Computed values

Within r²SCAN, Pd₃CuGa (Cmcm, orthorhombic) is found to have a ħω_p of 5.49 eV, an rms band velocity at the Fermi level of 7.77 ×10⁵ m/s, a ρ·λ of 13.6 ×10⁻¹⁶ Ω m², a minimum plasma frequency of 5.16 eV, a Drude plasma energy (maximum over directions) of 5.86 eV and a ρ × λ (best axis) of 12.4 ×10⁻¹⁶ Ω m².

Within r²SCAN, Sc₅Mg₃ (P4/mmm, tetragonal) is found to have a ħω_p of 2.93 eV, an rms band velocity at the Fermi level of 3.69 ×10⁵ m/s, a ρ·λ of 23.0 ×10⁻¹⁶ Ω m², a minimum plasma frequency of 0.56 eV, a Drude plasma energy (maximum over directions) of 3.56 eV and a ρ × λ (best axis) of 15.7 ×10⁻¹⁶ Ω m².

Within r2SCAN+rVV10, YSn₂Bi (P4/mmm, tetragonal) is found to have a ħω_p of 6.30 eV, an rms band velocity at the Fermi level of 9.68 ×10⁵ m/s, a ρ·λ of 12.8 ×10⁻¹⁶ Ω m², a minimum plasma frequency of 5.44 eV, a Drude plasma energy (maximum over directions) of 7.73 eV and a ρ × λ (best axis) of 9.32 ×10⁻¹⁶ Ω m².

CaMgAuZn (F4̄3m, cubic) was studied in r²SCAN, where its ħω_p equals 6.99 eV, its rms band velocity at the Fermi level equals 8.97 ×10⁵ m/s and its ρ·λ equals 9.49 ×10⁻¹⁶ Ω m².

Y3NiIr2In3 (P-62m) was studied in r²SCAN, where its ħω_p equals 3.76 eV, its rms band velocity at the Fermi level equals 4.55 ×10⁵ m/s, its ρ·λ equals 17.6 ×10⁻¹⁶ Ω m², its minimum plasma frequency equals 2.87 eV, its Drude plasma energy (maximum over directions) equals 5.10 eV and its ρ × λ (best axis) equals 10.5 ×10⁻¹⁶ Ω m².

Within r²SCAN, LaPt3Ge (I4mm) is found to have a ħω_p of 3.60 eV, an rms band velocity at the Fermi level of 4.24 ×10⁵ m/s, a ρ·λ of 17.3 ×10⁻¹⁶ Ω m², a minimum plasma frequency of 3.28 eV, a Drude plasma energy (maximum over directions) of 4.16 eV and a ρ × λ (best axis) of 13.3 ×10⁻¹⁶ Ω m².

Within r²SCAN, WMo₄Cr (P4/mmm, tetragonal) is found to have a ħω_p of 6.28 eV, an rms band velocity at the Fermi level of 7.09 ×10⁵ m/s, a ρ·λ of 9.47 ×10⁻¹⁶ Ω m², a minimum plasma frequency of 6.21 eV, a Drude plasma energy (maximum over directions) of 6.32 eV and a ρ × λ (best axis) of 9.38 ×10⁻¹⁶ Ω m².

Within r²SCAN, BaSr₂In₆ (P6/mmm, hexagonal) is found to have a ħω_p of 2.95 eV, an rms band velocity at the Fermi level of 4.30 ×10⁵ m/s, a ρ·λ of 27.2 ×10⁻¹⁶ Ω m², a minimum plasma frequency of 2.80 eV, a Drude plasma energy (maximum over directions) of 3.23 eV and a ρ × λ (best axis) of 20.3 ×10⁻¹⁶ Ω m².

Mg₄Pt₂Cu (R3̄m, rhombohedral) was studied in r²SCAN, where its ħω_p equals 5.60 eV, its rms band velocity at the Fermi level equals 7.68 ×10⁵ m/s, its ρ·λ equals 12.9 ×10⁻¹⁶ Ω m², its minimum plasma frequency equals 4.71 eV, its Drude plasma energy (maximum over directions) equals 6.00 eV and its ρ × λ (best axis) equals 11.7 ×10⁻¹⁶ Ω m².

Within r²SCAN, La₄Rh₆O₁₉ (I23, cubic) is found to have a ħω_p of 0.43 eV, an rms band velocity at the Fermi level of 0.65 ×10⁵ m/s, a ρ·λ of 193 ×10⁻¹⁶ Ω m² and a transport spin polarisation of -98 %.

PdPt₂B (Pnma, orthorhombic) was studied in r²SCAN, where its ħω_p equals 4.48 eV, its rms band velocity at the Fermi level equals 5.03 ×10⁵ m/s, its ρ·λ equals 13.0 ×10⁻¹⁶ Ω m², its minimum plasma frequency equals 3.41 eV, its Drude plasma energy (maximum over directions) equals 5.21 eV and its ρ × λ (best axis) equals 9.58 ×10⁻¹⁶ Ω m².

Y₃Rh₄Sn (R3̄m, rhombohedral) was studied in r²SCAN, where its ħω_p equals 3.52 eV, its rms band velocity at the Fermi level equals 3.58 ×10⁵ m/s, its ρ·λ equals 16.1 ×10⁻¹⁶ Ω m², its minimum plasma frequency equals 3.46 eV, its Drude plasma energy (maximum over directions) equals 3.63 eV and its ρ × λ (best axis) equals 14.9 ×10⁻¹⁶ Ω m².

BaCaAuSi3 (Fmmm) was studied in r²SCAN, where its ħω_p equals 1.73 eV, its rms band velocity at the Fermi level equals 4.48 ×10⁵ m/s, its ρ·λ equals 76.1 ×10⁻¹⁶ Ω m², its minimum plasma frequency equals 1.38 eV, its Drude plasma energy (maximum over directions) equals 1.88 eV and its ρ × λ (best axis) equals 61.6 ×10⁻¹⁶ Ω m².

Within r²SCAN, SrGa₂Si₂ (I4/mmm, tetragonal) is found to have a ħω_p of 6.43 eV, an rms band velocity at the Fermi level of 10.4 ×10⁵ m/s, a ρ·λ of 13.3 ×10⁻¹⁶ Ω m², a minimum plasma frequency of 2.46 eV, a Drude plasma energy (maximum over directions) of 7.68 eV and a ρ × λ (best axis) of 9.53 ×10⁻¹⁶ Ω m².

Within r²SCAN, Pd₄AgAu (P2/c, monoclinic) is found to have a ħω_p of 3.88 eV, an rms band velocity at the Fermi level of 2.68 ×10⁵ m/s, a ρ·λ of 11.9 ×10⁻¹⁶ Ω m², a minimum plasma frequency of 3.63 eV, a Drude plasma energy (maximum over directions) of 4.16 eV and a ρ × λ (best axis) of 10.3 ×10⁻¹⁶ Ω m².

Within r²SCAN, Y5Rh2Pd (I4/mcm) is found to have a ħω_p of 2.12 eV, an rms band velocity at the Fermi level of 2.18 ×10⁵ m/s, a ρ·λ of 26.0 ×10⁻¹⁶ Ω m², a minimum plasma frequency of 1.92 eV, a Drude plasma energy (maximum over directions) of 2.22 eV and a ρ × λ (best axis) of 24.0 ×10⁻¹⁶ Ω m².

Within r²SCAN, Cu3Te2S (Cmcm) is found to have a ħω_p of 3.02 eV, an rms band velocity at the Fermi level of 4.87 ×10⁵ m/s, a ρ·λ of 27.2 ×10⁻¹⁶ Ω m², a minimum plasma frequency of 1.65 eV, a Drude plasma energy (maximum over directions) of 4.04 eV and a ρ × λ (best axis) of 15.7 ×10⁻¹⁶ Ω m².

Within r²SCAN, Ta₂PdPt (Cmmm, orthorhombic) is found to have a ħω_p of 6.19 eV, an rms band velocity at the Fermi level of 6.14 ×10⁵ m/s, a ρ·λ of 8.31 ×10⁻¹⁶ Ω m², a minimum plasma frequency of 6.14 eV, a Drude plasma energy (maximum over directions) of 6.29 eV and a ρ × λ (best axis) of 8.06 ×10⁻¹⁶ Ω m².

SrLaIn6 (P4/mmm) was studied in r²SCAN, where its ħω_p equals 5.66 eV, its rms band velocity at the Fermi level equals 8.13 ×10⁵ m/s, its ρ·λ equals 13.1 ×10⁻¹⁶ Ω m², its minimum plasma frequency equals 5.56 eV, its Drude plasma energy (maximum over directions) equals 5.86 eV and its ρ × λ (best axis) equals 12.3 ×10⁻¹⁶ Ω m².

Within r²SCAN, CrFeRh (I4mm) is found to have a ħω_p of 1.74 eV, an rms band velocity at the Fermi level of 2.87 ×10⁵ m/s, a ρ·λ of 50.8 ×10⁻¹⁶ Ω m², a minimum plasma frequency of 1.04 eV, a Drude plasma energy (maximum over directions) of 2.00 eV and a ρ × λ (best axis) of 37.9 ×10⁻¹⁶ Ω m².

Within r²SCAN, MgAgZn₄ (F4̄3m, cubic) is found to have a ħω_p of 6.31 eV, an rms band velocity at the Fermi level of 9.82 ×10⁵ m/s and a ρ·λ of 12.9 ×10⁻¹⁶ Ω m².

HfCu₂Ga₂ (P4/nmm, tetragonal) was studied in r²SCAN, where its ħω_p equals 5.06 eV, its rms band velocity at the Fermi level equals 6.36 ×10⁵ m/s, its ρ·λ equals 12.9 ×10⁻¹⁶ Ω m², its minimum plasma frequency equals 4.72 eV, its Drude plasma energy (maximum over directions) equals 5.23 eV and its ρ × λ (best axis) equals 12.2 ×10⁻¹⁶ Ω m².

Within r²SCAN, Ti₅Nb (Cmmm, orthorhombic) is found to have a ħω_p of 2.70 eV, an rms band velocity at the Fermi level of 1.94 ×10⁵ m/s, a ρ·λ of 14.7 ×10⁻¹⁶ Ω m², a minimum plasma frequency of 2.41 eV, a Drude plasma energy (maximum over directions) of 3.16 eV and a ρ × λ (best axis) of 11.1 ×10⁻¹⁶ Ω m².

Within r²SCAN, Pd₃AgHg₂ (Cmmm, orthorhombic) is found to have a ħω_p of 6.10 eV, an rms band velocity at the Fermi level of 10.3 ×10⁵ m/s, a ρ·λ of 14.2 ×10⁻¹⁶ Ω m², a minimum plasma frequency of 5.48 eV, a Drude plasma energy (maximum over directions) of 7.17 eV and a ρ × λ (best axis) of 10.6 ×10⁻¹⁶ Ω m².

WRu5Ga4 (P4/mmm) was studied in r²SCAN, where its ħω_p equals 5.48 eV, its rms band velocity at the Fermi level equals 4.50 ×10⁵ m/s, its ρ·λ equals 9.05 ×10⁻¹⁶ Ω m², its minimum plasma frequency equals 3.12 eV, its Drude plasma energy (maximum over directions) equals 6.34 eV and its ρ × λ (best axis) equals 6.78 ×10⁻¹⁶ Ω m².

BaBiO3 (Pm-3m) was studied in r²SCAN, where its ħω_p equals 4.06 eV, its rms band velocity at the Fermi level equals 8.10 ×10⁵ m/s and its ρ·λ equals 26.1 ×10⁻¹⁶ Ω m².

CaThRh₄ (F4̄3m, cubic) was studied in r²SCAN, where its ħω_p equals 2.87 eV, its rms band velocity at the Fermi level equals 3.29 ×10⁵ m/s and its ρ·λ equals 21.5 ×10⁻¹⁶ Ω m².

Sc₃HfP₄ (Cmmm, orthorhombic) was studied in r²SCAN, where its ħω_p equals 4.37 eV, its rms band velocity at the Fermi level equals 8.18 ×10⁵ m/s, its ρ·λ equals 21.2 ×10⁻¹⁶ Ω m², its minimum plasma frequency equals 4.33 eV, its Drude plasma energy (maximum over directions) equals 4.44 eV and its ρ × λ (best axis) equals 20.7 ×10⁻¹⁶ Ω m².

Within r²SCAN, Sc₁₁Pt₄Ga₉ (Cmmm, orthorhombic) is found to have a ħω_p of 3.09 eV, an rms band velocity at the Fermi level of 4.00 ×10⁵ m/s, a ρ·λ of 23.5 ×10⁻¹⁶ Ω m², a minimum plasma frequency of 1.89 eV, a Drude plasma energy (maximum over directions) of 4.53 eV and a ρ × λ (best axis) of 12.3 ×10⁻¹⁶ Ω m².

La8In3 (C2/m) was studied in r²SCAN, where its ħω_p equals 1.99 eV, its rms band velocity at the Fermi level equals 2.23 ×10⁵ m/s, its ρ·λ equals 29.6 ×10⁻¹⁶ Ω m², its minimum plasma frequency equals 1.68 eV, its Drude plasma energy (maximum over directions) equals 2.25 eV and its ρ × λ (best axis) equals 22.9 ×10⁻¹⁶ Ω m².

Within r²SCAN, LaIn3 (I4/mmm) is found to have a ħω_p of 4.16 eV, an rms band velocity at the Fermi level of 5.40 ×10⁵ m/s, a ρ·λ of 16.6 ×10⁻¹⁶ Ω m², a minimum plasma frequency of 4.03 eV, a Drude plasma energy (maximum over directions) of 4.22 eV and a ρ × λ (best axis) of 16.5 ×10⁻¹⁶ Ω m².

Within r²SCAN, Sn3Ge (P-4m2) is found to have a ħω_p of 0.86 eV, an rms band velocity at the Fermi level of 4.47 ×10⁵ m/s, a ρ·λ of 331 ×10⁻¹⁶ Ω m², a minimum plasma frequency of 0.83 eV, a Drude plasma energy (maximum over directions) of 0.88 eV and a ρ × λ (best axis) of 326 ×10⁻¹⁶ Ω m².